First-principles data

crystal	method	shortest Zr–Al bond length between adsorbate and surface [Å]	shortest bond from adsorbate Zr to surface Zr [Å]	shortest N–Al bond length between adsorbate and surface [Å]	longest Zr–N bond in the adsorbed species [Å]	longest C–N bond in the adsorbed species [Å]
Zr(N(CH3)2)4 adsorbed on Al-terminated D023-ZrAl3(110)	rev-vdW-DF2	3.18	3.40	1.96	2.48	1.48